Computed values

Compound	Space group	System	Functional	Mean atomic volume [Å³ per atom]
Ca3Ge4Sr	Cm	uniaxial strain ε = +1% along [100]	PET-OMAD-S (machine-learned potential)	25.2